Simulation summary

Ag2CuSn (space group Pmm2) / PET-OMAD-S (machine-learned potential) / lowest q = 0 optical phonon frequency ν_opt (minus sign if imaginary): 67.84 cm⁻¹
Ga4TeSe2S (space group R3m, rhombohedral), ε_biax = +4.5% in the (0001) plane, all other strains zero / PBE+D3(BJ) / mean nearest-neighbor separation: 2.509 Å / minimum first-shell distance around Ga: 2.456 Å / longest Ga–X distance (X = first-shell neighbor): 2.654 Å
In4Al2As3Sb3 (space group P3m1, trigonal) / PET-OMat-S (machine-learned potential) / elastic stiffness constant C44: 21.21 GPa / Poisson's ratio (Hill): 0.277 / estimated Vickers hardness (empirical correlation): 3.605 GPa / aggregate compressional wave velocity VP: 3.955 km s⁻¹ / polycrystalline shear wave velocity: 2.198 km s⁻¹ / Debye temperature from elastic wave velocities: 232.3 K
CoPt2NiSi4 (space group Pm, monoclinic) / DFT (PBEsol) / lattice parameter a: 5.327 Å / b-axis length: 3.389 Å / c: 5.840 Å / crystallographic density Dx: 9.766 g/cm^3 / mean nearest-neighbor separation: 2.306 Å / conventional-cell β: 90.13 deg